Simulation summary

| formula | space group | system | method | remark | energy relative to the Pmm2 order [meV/atom] |
|---|---|---|---|---|---|
| TlGaPAs | I-4m2, #119 | - | r2SCANh | doubtful: it includes the strain energy of another functional's geometry | 2.009 |
| ordered Sn0.75Ge0.25O2 | Immm, #71 | - | PBEsol | doubtful: it includes the strain energy of another functional's geometry | -7.637 |
| Pb2ZrSnO6 | Amm2, #38 | - | PET-OMAD-S (machine-learned potential) | - | -7.783 |
| ordered In0.5Ga0.5P0.5Sb0.5 | I-4m2, #119 | - | HSE06 | doubtful: it includes the strain energy of another functional's geometry | 6.776 |
| NbW3S8 | Cmcm | - | MACE-MPA-0 (machine-learned potential) | doubtful: it includes the strain energy of another functional's geometry | 7.282 |
| ScBa2TaO6 | P4/mmm, #123 | P4/mmm site ordering, fraction of unlike pairs = 33% | MACE-MPA-0 (machine-learned potential) | - | 0.736 |
| ordered GaAs0.25Sb0.75 | Amm2, #38 | Amm2 site ordering, fraction of unlike pairs = 42% | HSE06 | doubtful: it includes the strain energy of another functional's geometry | 7.619 |
| ordered PbS0.5Se0.5 | R-3m, #166 | - | PBE | - | -7.412 |
| ordered InP0.25As0.75 | Pc, #7 | - | optB88-vdW | doubtful: it includes the strain energy of another functional's geometry | 0.057 |
| InGaAsSb | Ima2 | - | PBE0 | doubtful: it includes the strain energy of another functional's geometry | -0.044 |
| ordered In0.25Ga0.25Al0.5P0.75As0.25 | Amm2, #38 | Amm2 site ordering, fraction of unlike pairs = 50% | GFN1-xTB (tight binding) | - | 16.15 |
| ordered Sc0.5In0.5N | Pmmm, #47 | - | B3LYP | doubtful: it includes the strain energy of another functional's geometry | -14.39 |
| ordered WS1.5Se0.5 | Pmn21, #31 | - | LDA | doubtful: it includes the strain energy of another functional's geometry | -2.215 |
| ordered In0.25Al0.75P0.5As0.5 | I212121, #24 | - | PET-OMat-S (machine-learned potential) | - | -4.921 |
| ordered Sc0.5Al0.25In0.25N | Fmmm, #69 | - | PBEsol | - | 8.914 |
| ordered GaP0.25As0.75 | Fmm2, #42 | - | PBEsol | - | -0.972 |
| Ga3AlAs4 | Amm2 | - | PBEsol | - | 0.010 |
| HgCdSeTe | P2221 | - | PET-OMat-S (machine-learned potential) | - | -0.710 |
| ordered W0.5Mo0.5O3 | Cmcm, #63 | Cmcm site ordering, fraction of unlike pairs = 67% | PET-OMat-S (machine-learned potential) | - | 8.930 |
| GaAlPSb | P2221 | - | PBEsol | - | -0.385 |
| Mo2S3Se | P21/m | - | HSE06 | doubtful: it includes the strain energy of another functional's geometry | -1.437 |
| PdPtS2 | Pmmm | Pmmm order with 33% unlike pairs | PBE | - | 1.099 |
| Pb2ZrGeO6 | I4mm, #107 | Amm2 site ordering, fraction of unlike pairs = 100% | vdW-DF-cx | doubtful: it includes the strain energy of another functional's geometry | -45.48 |
| Pb2HfSnO6 | I4mm | - | PBEsol | - | -11.38 |